Computed values

r2SCAN predicts that rhombohedral RbInO₂ (space group R3̄m) (temperature: 300, carriers: electrons, doping: 19) has an AMSET electron mobility along the second-best axis at room temperature of 107 cm²/Vs, a POP share of the total electron scattering rate at room temperature (pure crystal) of 98 %, a 1/τ_POP (electrons, pure crystal, 300 K) of 56.1 per ps, a conduction-band deformation potential of 4.8 eV, an ε∞ used in AMSET of 3.8 and a static permittivity entered in the AMSET transport calculation of 10.6. r2SCAN gives Na4CdO3 (space group Imm2) (temperature: 300, carriers: electrons, doping: 19) an AMSET electron mobility along the second-best axis at room temperature of 42 cm²/Vs, a POP share of the total electron scattering rate at room temperature (pure crystal) of 98 %, a 1/τ_POP (electrons, pure crystal, 300 K) of 116.0 per ps, a conduction-band deformation potential of 0.9 eV, an ε∞ used in AMSET of 3.3 and a static permittivity entered in the AMSET transport calculation of 9.9. r2SCAN gives trigonal MgGeTeO₆ (space group P312) (temperature: 300, carriers: electrons, doping: 19) an AMSET electron mobility along the second-best axis at room temperature of 135 cm²/Vs, a POP share of the total electron scattering rate at room temperature (pure crystal) of 95 %, a 1/τ_POP (electrons, pure crystal, 300 K) of 34.1 per ps, an electron mobility at n = 10¹⁹ cm⁻³ and 300 K (AMSET) of 87 cm²/Vs, an electron conductivity σn at room temperature (10¹⁹ electrons/cm³, AMSET) of 139 S/cm and a maximum n-type thermoelectric figure of merit at room temperature for an assumed κL of 0.09. r2SCAN predicts that monoclinic AlSbO₄ (space group P2/c) (temperature: 300, carriers: electrons, doping: 19) has an AMSET electron mobility along the second-best axis at room temperature of 267 cm²/Vs, a POP share of the total electron scattering rate at room temperature (pure crystal) of 89 %, an electron mobility at n = 10¹⁹ cm⁻³ and 300 K (AMSET) of 133 cm²/Vs, an electron conductivity σn at room temperature (10¹⁹ electrons/cm³, AMSET) of 212 S/cm, a conduction-band deformation potential of 9.3 eV and an ε∞ used in AMSET of 3.8. r2SCAN gives half-Heusler ScAuSn (space group F4̄3m) (temperature: 300, carriers: electrons, doping: 19) an AMSET electron mobility along the second-best axis at room temperature of 661 cm²/Vs, a conduction-band deformation potential of 1.1 eV, an ε∞ used in AMSET of 18.2, a static permittivity entered in the AMSET transport calculation of 19.9 and an effective energy of the polar optical phonons of 23 meV. AMSET (r²SCAN's bands fitted to HSE06's, with spin-orbit coupling) gives orthorhombic CsLuCdTe₃ (space group Cmcm) (temperature: 300, bands: hse06, carriers: electrons, doping: 19) an AMSET electron mobility along the second-best axis at room temperature of 11 cm²/Vs, a POP share of the total electron scattering rate at room temperature (pure crystal) of 99 %, a 1/τ_POP (electrons, pure crystal, 300 K) of 164.2 per ps, an electron conductivity σn at room temperature (10¹⁹ electrons/cm³, AMSET) of 80 S/cm and a Seebeck coefficient calculated with AMSET at room temperature and an electron concentration of 10¹⁹ cm⁻³ of -268 uV/K.